HSE06 gives the (100) face of Hf2Zr3C5 (hafnium zirconium carbide) (C2/m, no. 12) (9.5 Å film) (remark: doubtful: it includes the strain energy of another functional's geometry) a surface energy of 4.09 J/m2.